Crystal & Symmetry & Case & Functional & Remark & Result \\
\hline
tetragonal ZrSiO$_{4}$ & #141 & interstitial fluorine & DFT-HSE06 & a lower state may be missing; the host's gap may be too narrow; the guest may have taken a host atom's site; this method missed its lab check & ε(+1/-1) − E$_{v}$ 2.20 eV; E$_{c}$ − ε(+1/-1) 4.26 eV \\
tetragonal ordered Mg$_{0.5}$Zn$_{0.5}$Se & #115 & indium on the magnesium site, chemically ordered alloy & DD-RSH-CAM & a lower state may be missing; this method missed its lab check & ε(+1/-1) − E$_{v}$ 3.45 eV; E$_{c}$ − ε(+1/-1) 0.30 eV \\
diamond (C) & - & substitutional chlorine atom, spin magnetic moments of 3 and 2 μB in charge states 0 and -1, respectively & DFT-r2SCAN & the spin is unsure; this method missed its lab check & ε(0/-1) − E$_{v}$ 3.42 eV; E$_{c}$ − ε(0/-1) 0.93 eV \\
quartz (SiO$_{2}$) & #154 & complex of arsenic on the silicon site and carbon on the oxygen site, spin magnetic moments of 1 and 0 μB in charge states 0 and -1, respectively & DD-r2SCAN & it has rearranged away from the named sites & ε(0/-1) − E$_{v}$ 7.12 eV; E$_{c}$ − ε(0/-1) 3.46 eV \\
hafnon (HfSiO$_{4}$) & - & germanium on the hafnium site, spin magnetic moments of 1 and 0 μB in charge states -1 and -2, respectively & DFT-r2SCAN & one charge is never the lowest (negative U); this method missed its lab check & ε(-1/-2) − E$_{v}$ 3.17 eV; E$_{c}$ − ε(-1/-2) 2.82 eV \\
orthorhombic Si$_{2}$CN$_{4}$ & #41 & palladium on the silicon site & G0W0@r2SCAN + r2SCAN relaxation energies & less sure for a partly filled d or f shell; the host's gap may be too narrow; a doubtful quasiparticle; not converged with the cell's size; not checked against measurements & ε(+1/0) − E$_{v}$ 1.18 eV \\
cubic ordered In$_{0.25}$Al$_{0.75}$P & #215 & iridium on the aluminum site, chemically ordered alloy & G0W0@r2SCAN + r2SCAN relaxation energies & spin-orbit coupling matters here, and is left out; less sure for a partly filled d or f shell; the host's gap may be too narrow; a doubtful quasiparticle; not converged with the cell's size; not checked against measurements & ε(+1/0) − E$_{v}$ 1.04 eV \\
diamond cubic Si & Fd-3m & Bi on Si's site next to Se on Si's site, net spin 0 μB at charge +1 and 1 μB at charge 0 & DD-r2SCAN & it has rearranged away from the named sites & ε(+1/0) − E$_{v}$ 0.93 eV; E$_{c}$ − ε(+1/0) 0.22 eV \\
4H-SiC & - & complex of scandium on the silicon site and interstitial fluorine, ground-state structure at each charge state q & DD-r2SCAN & not checked against measurements & ε(+1/0) − E$_{v}$ 0.65 eV; shift per unit pressure of the (+1/0) defect level measured from the valence band edge, E$_{T}$ − E$_{V}$ 7 meV/GPa; pressure coefficient of the energy separation from the (+1/0) level up to the CBM -4 meV/GPa \\
alpha-Al$_{2}$O$_{3}$ & #167 & complex of lanthanum on the aluminum site and an oxygen self-interstitial, ground-state structure at each charge state q & DD-r2SCAN & not checked against measurements & ε(0/-2) − E$_{v}$ 5.38 eV; shift per unit pressure of the (0/-2) defect level measured from the valence band edge, E$_{T}$ − E$_{V}$ 7 meV/GPa; pressure coefficient of the energy separation from the (0/-2) level up to the CBM 43 meV/GPa \\
baddeleyite (ZrO$_{2}$) & - & complex of tantalum on the zirconium site and yttrium on the zirconium site, ground-state structure at each charge state q & DD-r2SCAN & its two charges lie on unlike sites or axes; not checked against measurements & ε(0/-1) − E$_{v}$ 5.16 eV; shift per unit pressure of the (0/-1) defect level measured from the valence band edge, E$_{T}$ − E$_{V}$ 17 meV/GPa; pressure coefficient of the energy separation from the (0/-1) level up to the CBM -16 meV/GPa \\
CaF2 & Fm-3m & O on F's site next to Y on Ca's site, in its lowest form at each charge & DFT-HSE06 & not checked against measurements & ε(+1/0) − E$_{v}$ 3.17 eV; shift per unit pressure of the (+1/0) defect level measured from the valence band edge, E$_{T}$ − E$_{V}$ -12 meV/GPa; pressure coefficient of the energy separation from the (+1/0) level up to the CBM 88 meV/GPa \\
wurtzite AlN & - & complex of lithium on the aluminum site and magnesium on the aluminum site, ground-state structure at each charge state q & DFT-HSE06 & the spin is unsure; its two charges lie on unlike sites or axes; not checked against measurements & ε(0/-1) − E$_{v}$ 0.92 eV; shift per unit pressure of the (0/-1) defect level measured from the valence band edge, E$_{T}$ − E$_{V}$ -1 meV/GPa; pressure coefficient of the energy separation from the (0/-1) level up to the CBM 44 meV/GPa \\
Rh on Pt's site beside a vacancy of Se in free-standing monolayer 1T-PtSe2 & - & - & DFT-HSE06 & such values missed their lab check & ε(+1/0) − E$_{v}$ 0.27 eV; E$_{c}$ − ε(+1/0) 1.71 eV; ε(+1/0) vs. vacuum -5.87 eV; ε(0/-1) − E$_{v}$ 1.19 eV; E$_{c}$ − ε(0/-1) 0.79 eV; ε(0/-1) vs. vacuum -4.95 eV \\
zinc-blende GaP & #216 & antisite gallium on the phosphorus sublattice, spin magnetic moments of 3 and 2 μB in charge states +1 and 0, respectively & HISS & the spin is unsure; this method missed its lab check & ε(+1/0) − E$_{v}$ 0.62 eV; E$_{c}$ − ε(+1/0) 1.93 eV \\
monoclinic HfO2 & P21/c & Ba on Hf's site next to N on O's site, in its lowest form at each charge & DFT-HSE06 & not checked against measurements & ε(+2/-1) − E$_{v}$ 1.99 eV; shift per unit pressure of the (+2/-1) defect level measured from the valence band edge, E$_{T}$ − E$_{V}$ 9 meV/GPa; pressure coefficient of the energy separation from the (+2/-1) level up to the CBM -8 meV/GPa \\